Simulation summary

compound & symmetry & method & remark & result \\
\hline
Ag2SnTe2S & Cmc21, orthorhombic & r2SCAN+rVV10 with HSE06 band edges & - & Fermi-level limit for hole doping measured upward from the top of the valence band -0.17 eV \\
sodium dipotassium citrate & P-1, triclinic & r2SCAN+rVV10 with HSE06 band edges & only lower bounds & Fermi-level limit for hole doping measured upward from the top of the valence band 2.01 eV; n-type doping limit (E_CBM − E_F) 2.48 eV \\
Sm2CoScO6 & P21/c, monoclinic & r2SCAN with HSE06 band edges & only lower bounds & Fermi-level limit for hole doping measured upward from the top of the valence band 0.20 eV; n-type doping limit (E_CBM − E_F) 1.35 eV \\
aluminum nitride & - & r2SCAN with HSE06 band edges & - & Fermi-level limit for hole doping measured upward from the top of the valence band 0.23 eV; n-type doping limit (E_CBM − E_F) -0.21 eV \\